Calculated properties

Formula, Space group, System, Theory, Remark, Result, experimental value
W2MoS5Se, -, "neutral W vacancy (next to 5 S and 1 Se) in a sheet, 27-atom cell, from the pure elements", r2SCAN+D3(BJ), -, defect formation enthalpy ΔH_f 6.71 eV, -
ReSTe, I-4m2, "neutral Te vacancy, 24-atom cell", HSEsol, doubtful, net spin magnetization integrated over the cell 0.500 μB; highest spin magnetic moment among all atomic sites 0.375 μB, -
Mo2W, "Cmcm, No. 63", "(001) facet, 8.9 Å thin film", r²SCAN, doubtful: it includes the strain energy of another functional's geometry, γ_surf 3.21 J/m2, -
ordered Ge1.5Si1.5N4, "P31c, No. 159", -, SevenNet-l3i5 (machine-learned potential), -, isotropic shear modulus μ (Hill approximation) 101.9 GPa; modulus of elasticity (Hill average) 257.6 GPa; elastic stiffness constant C11 316.1 GPa; elastic stiffness constant C12 121.1 GPa; elastic stiffness constant C13 102.3 GPa; elastic stiffness constant C33 353.9 GPa, -
FePdSi2, P21, "(001) surface, 18.7 Å film", GGA-PBE, doubtful, γ_surf 1.55 J/m2, -
ordered AlP0.5As0.5, "R3m, No. 160", -, GGA-PBEsol, -, a-axis lattice constant 3.944 angstrom; unit-cell parameter c 19.33 angstrom, -
rock salt rubidium hydride, -, "(110) facet, 6.3 Å thin film", GGA-PBEsol, -, slab thickness between the outermost nuclei 4.036 angstrom; separation of the closest pair of atoms 2.871 angstrom, -
pyrophanite (manganese titanate), -, -, r²SCAN, -, highest spin magnetic moment among all atomic sites 4.436 μB, "ordered moment = 4.6 μB (for Mn, neutron diffraction)"
ordered CrBr0.5Cl2.5, -, two-dimensional crystal, GGA-PBE, doubtful, conduction band minimum below the vacuum level 4.50 eV, -
cubic niobium carbide, -, "(001) facet, 13.3 Å thin film", GGA-PBE, doubtful: it includes the strain energy of another functional's geometry, γ_surf 1.23 J/m2, NbC (Fm-3m): mean surface energy = 2.35 J/m²
Sc2InAlO6, R3, -, GGA-PBE, -, a-axis lattice constant 5.290 angstrom; unit-cell parameter c 13.98 angstrom; ρ 4.817 g/cc; mean distance to the closest neighbouring atom 2.002 angstrom; avg. distance from Sc to its 6 NNs 2.139 angstrom, -
tetragonal thallium indium ditelluride, "I4/mcm, No. 140", "neutral native Te interstitial (Te_i), 32-atom host supercell", HSE06@PBE, "doubtful: the step to a band edge, which was taken from another method's bands, may not hold here", calculated width of the largest electronic gap close to E_F 0.769 eV; calculated E_LUMO − E_HOMO 0.769 eV, undoped TlInTe2 (I4/mcm): band gap = 0.86 eV (indirect)
bcc molybdenum, -, "(001) facet, 6.3 Å thin film", GGA-PBE, -, N(E) within ~0.2 eV of E_F 1.290 states/eV per atom, -
millerite (NiS), R3m, "(11-20) surface, 14.1 Å film", optB86b-vdW, -, N(E) within ~0.2 eV of E_F 0.422 states/eV per atom, -
InCuNi, "P3m1, No. 156", "(11-20) facet, 10.6 Å thin film", GGA-PBE, -, mean distance to the closest neighbouring atom 2.576 angstrom; slab thickness between the outermost nuclei 8.687 angstrom; separation of the closest pair of atoms 2.517 angstrom, -
GeSb2SeTe3, R3m, "sheet, 1 layer", LDA, -, ΔH_f -0.08 eV per atom, -
TaNb3Co8, P-4m2, "Hf substituting for Nb (next to 12 Co and 4 Nb), 1 in 6", PW91, -, N(E) within ~0.4 eV of E_F 1.392 states/eV per atom, -
ordered Sn0.75Ge0.25Se2, "P-3m1, No. 164", "two-dimensional crystal, 1 layer thick", HSEsol, -, ionization potential 6.43 eV, -
Zn3Mn, "P4/mmm, No. 123", "neutral missing Zn atom (v_Zn) (site 2 of 2), 32-atom host supercell", GGA-PBE, -, N(E) within ~0.4 eV of E_F 0.491 states/eV per atom; near-E_F spin polarization -3.89 %; net spin magnetization integrated over the cell 0.375 μB; highest spin magnetic moment among all atomic sites 3.056 μB, -
Sb4SeS5, -, sheet, GGA-PBEsol, -, ΔH_f -0.25 eV per atom, -
Hg2SO4, P2/c, "neutral O vacancy (site 1 of 2), 28-atom cell", rev-vdW-DF2, -, calculated width of the largest electronic gap close to E_F 2.040 eV; calculated E_LUMO − E_HOMO 2.040 eV, -
WTi3O8, Cmmm, "Ta substituting for Ti (site 1 of 2), 1 in 6", GGA-PBEsol, -, a-axis lattice constant 6.579 angstrom; lattice constant b 6.740 angstrom; unit-cell parameter c 5.846 angstrom; mean dopant-site bond length (CN = 6) 2.000 angstrom; relative change in volume per atom 1.660 %, -
KAu4Sn2, I4/mcm, -, r2SCAN+rVV10, -, N(E) within ~0.4 eV of E_F 0.336 states/eV per atom, -
lithium bismuthide, "P63/mmc, No. 194", "(0001) facet, 4.2 Å thin film", HSE, -, conduction band minimum below the vacuum level 1.92 eV, -